DFT results

hydroxylated monoclinic HfO2(-111), with 2.3 terminal OH, 2.3 bridging OH and 2.3 H2O per nm², recoil ejection of Hf from the surface, kick along the outward normal to the Hf atom, which has 6 Hf-O bonds to the surface and lies 2.31 Å below the highest atom, 1.31 nm² cell at 0 K
functional: r2SCAN molecular dynamics
remark: not checked against measurements
estimated final outward KE of escaped HfO(OH)2 following a recoil of 22 eV: 1.42 eV
estimated final outward KE of escaped HfO(OH)2 following a recoil of 34.91 eV: 13.71 eV